Lu substituting for Sr in Sr2Cu3O5 in Cmmm (1 in 8) was studied in BEEF-vdW (remark: doubtful: it includes the strain energy of another functional's geometry), where its substitution energy equals -1.72 eV. Within r2SCAN, Au substituting for Pd in La3Pd2Ni7 in C2/m (1 in 6) is found to have a substitution energy of 0.09 eV. An I_Se center (3-fold site) in Mo3Se4 in R-3, no. 148 (1 in 16) was studied in WC (remark: doubtful: it includes the strain energy of another functional's geometry), where its substitution energy equals -0.38 eV. Within PET-OMat-S (machine-learned potential), Pt substituting for Ni in YRh2NiSi2 in Imma (1 in 6) is found to have a substitution energy of -0.31 eV. Within HSE06, an In_Al center in tetragonal Pt3Al in P4/mbm, no. 127 (1 in 8) is found to have a substitution energy of 1.65 eV. Within PBEsol, Ta substituting for Nb in NbGaF6 in P312 (1 in 6) (remark: doubtful) is found to have a substitution energy of -0.75 eV. Within HSE06, a S_O center (next to 2 Sn) in Ba3ScSn2O9 in P-3m1, no. 164 (1 in 18) is found to have a substitution energy of 2.49 eV. Within LDA+SOC, a Bi_Cu center in Pt7Cu in Fm-3m, no. 225 (1 in 4) (remark: doubtful) is found to have a substitution energy of 0.73 eV.